LDA+U run on trigonal CoOsBaO₆ (P312, #149), neutral Co self-interstitial, 27-atom supercell finished: cell spin magnetic moment = 10 μB, largest local magnetic moment (spin contribution) = 2.870 μB